First-principles data

Crystal & Functional & Adsorption zero-point energy difference, adsorbed minus free state [eV] & q_Bader(ads) [e] & Adsorbate-induced work function change, one adsorbate per 1.01 nm² [eV] & top harmonic vibrational frequency of the adsorbed species [cm⁻¹] \\
\hline
RuF5* on Al/Ru-terminated RuAl(110) & rev-vdW-DF2 & 0 & -2.33 & 1.23 & 574 \\